Calculated properties

a free-standing (001) film of 8 cation layers cut from polar orthorhombic (Pca21) Hf0.5Zr0.5O2, polar axis c, Hf and Zr in alternate planes, with 2 H2O taken up on each face per 26 Å² cell, faces named by its polarization as cut by PBEsol on r²SCAN+rVV10 geometries (remark: not checked against measurements; the film left that phase as it relaxed, and what it became depends on the search) => excess energy per surface area (mean of both faces, relative to the crystal and free H2O at 0 K) -0.262 J/m², energy relative to the bulk monoclinic (P21/c) phase and free H2O at 0 K 1.8 meV per cation
reaction Ti(NH3)(Cp)* → Ti(Cp)* + NH3* on N/Ti-terminated TiN(100) by rev-vdW-DF2 (remark: this method puts whole depositions too far uphill) => reaction energy (each species adsorbed separately) 0.24 eV
the reaction C2H5* → CH3CH* + H* on Al/Sc-terminated Al3Sc(111) by rev-vdW-DF2 => C-H distance in the transition state (breaking bond) 1.61 Å, magnitude of the transition state's imaginary frequency (rigid slab) 1121 cm-1, net Bader charge on the adsorbate in the transition state -1.43 e, zero-point correction to the forward barrier -0.16 eV
Nb3Be2 in P4/mbm, r²SCAN geometry by r²SCAN => product ρλ of resistivity and mean free path (constant mean free path, along a) 10.7 ×10⁻¹⁶ Ω m², product ρλ of resistivity and mean free path (constant mean free path, along c) 7.52 ×10⁻¹⁶ Ω m², product ρλ of resistivity and mean free path (constant mean free path, from the conductivity's mean over directions) 9.38 ×10⁻¹⁶ Ω m²
gaseous RuHI2 by PBE0-D3(BJ) => dipole moment 0.51 D, HOMO energy -7.38 eV, computed HOMO-LUMO gap 3.34 eV, zero-point energy 19.0 kJ/mol, standard entropy at 298 K 353 J/(mol K), harmonic wavenumber of the strongest infrared band 278 cm-1
the reaction CHOH* → HCO* + H* on Al-terminated θ-CuAl2(001) by optB88-vdW//rev-vdW-DF2 (remark: not checked against measurements) => reaction energy (each species adsorbed separately) -0.55 eV
gadolinium replacing hafnium paired with a vacancy of oxygen at the 180-degree domain wall on (010) in polar orthorhombic (Pca21) Hf0.5Zr0.5O2, tetragonal pattern maintained, in-register polar layers, cation planes alternating along the c axis, defect charge +1, sites (0, 0, 0) and (0.25, -0.25, 0.25) in nonpolar parent coordinates, O site with CN = 3, DW area per defect 53 Å², DW motion keeping each O in its cation tetrahedron by HSE06 on r²SCAN+rVV10 geometries (remark: not checked against measurements; the wall slides freely from some places; a well on the path isn't counted; uncorrected for its images' field, which can attract the wall) => highest overall climb for the wall to pass the defect (easier direction) 0.662 eV, highest overall climb for the wall to pass the defect (harder direction) 0.793 eV
intermediate that forms as the OH⁻ ion splits the In–P bond of an aqueous InCl2(H2O)-PH2 cluster used to model InP, 3 further explicit waters, etchant at 1 mol/L, hydrolysis; at this point: with the bond whole and no new group other than water on the metal by B3LYP-D4/C-PCM => In-P distance (bond to the leaving group) 2.815 Å
gas-phase DEA reaction e⁻ + CuBr → Cu⁻ + Br by B2GP-PLYP-D3(BJ)//ωB97X-D3(BJ) (remark: not checked against measurements; includes a large, rough spin-orbit shift) => thermochemical threshold energy at 0 K 2.15 eV
rearranged form of amorphous Si3N4 with NH2 and NH, after adsorbing 5.2 HF per nm², removal of one surface atom as NH3(g), 1.16 nm² cell by rev-vdW-DF2//r²SCAN+rVV10 (remark: not checked against measurements; a rebuilt layer, which a real surface needn't reach; an upper bound; one patch of a glass that a learned potential made) => removal energy (at the easiest site found, with any ligands taken from the surface) 0.45 eV
gas-phase reaction ZrCl3(NEtMe) → ZrCl3(NHMe) + C2H4 by ωB97M-V//PBE0-D3(BJ) (remark: not checked against measurements) => reaction enthalpy at 298 K 88.3 kJ/mol, Gibbs energy of reaction at 298 K and 1 bar 39 kJ/mol, Gibbs energy of reaction at 500 K and 1 bar 4 kJ/mol, Gibbs energy of reaction at 700 K and 1 bar -30 kJ/mol
W-O bond breaking by HF2⁻(aq) in WO3 modeled as a WO2(OH)-OWO2OH cluster, 3 added explicit waters, c(etchant) = 1 mol/L, via initial addition of the new group to the metal by r²SCAN-D4/SMD//B3LYP-D4 (remark: this method missed its lab check; the change with temperature is unreliable; rough, as its top isn't a saddle; the metal has fewer neighbors than in many solids, so may react far more easily than its film; the metal may hold too few waters; ωB97M-V's barriers on metals are below measured ones; forms with a further bridge, which can be much lower, were left out) => log10 of the Eyring rate per bond in s⁻¹ (80 °C, 1 mol/L of etchant) 7.7
o-phase Hf0.5Zr0.5O2 MIM stack (TiN(111) electrodes, O excess of 5.6 atoms nm⁻²), Ti atom (bonded to 3 N at 2.08 to 2.09 Å and 2 O at 2.17 to 2.29 Å; 3.5 Å from the defect's centre; in the electrode's outer plane that the polarization points towards) at F on O's site (2.0 Å into the orthorhombic Hf0.5Zr0.5O2 from the electrode's outer plane that the polarization points towards) in a stack by r²SCAN (remark: one small model of the interface; the oxide has a head-to-head domain wall) => Bader charge of Ti (ground state) 1.33 e
gas-phase dissociative ionization e⁻ + InCl2(OEt) → InCl(OEt) + Cl⁺ + 2 e⁻ by PBE0-D3(BJ)//ωB97X-D3(BJ) (remark: not checked against measurements) => thermochemical threshold energy at 0 K 16.60 eV
amorphous Al2O3 surface with an OH density of 7.2 nm⁻², reaction Mo(MeCp)(CO)2(NO) → Mo(MeCp)(CO)(NO)* + CO (Mo(MeCp)(CO)2(NO) = dicarbonyl(methylcyclopentadienyl)(nitrosyl)molybdenum) at a full inhibitor layer of (dimethylamino)trimethylsilane (bound by SiMe3(NMe2) + H* → SiC3H9* + C2H7N; 2.7 per nm²), less one molecule per cell,, supercell area 1.11 nm², p_gas = 10 Pa by transition-state theory on ωB97M-V//r²SCAN+rVV10 (remark: not checked against measurements; from a constrained structure, not a true saddle; one patch of a glass that a learned potential made; the slab has a lower form; the true top may be higher; with estimated vibrations) => Arrhenius activation energy of the reaction from the adsorbed state (250 °C) 0.78 eV, log10 of the rate constant of the reaction from the adsorbed state in s⁻¹ (250 °C) 5.6, log10 of the reverse rate constant in s⁻¹ (250 °C) 2.9, log10 of the reaction probability per collision (250 °C) -4.2
Al(CH3CH(CH2)CH3)3F* → Al(CH3CH(CH2)CH3)3* + F* on the Al/Ir-terminated IrAl(110) surface by RPBE//rev-vdW-DF2 (remark: a bond is so stretched that an adsorbate may be little more than its pieces; the barrier may be far too high, as the path may not begin at the reactant's lowest pose) => activation barrier from the adsorbed reactant 1.53 eV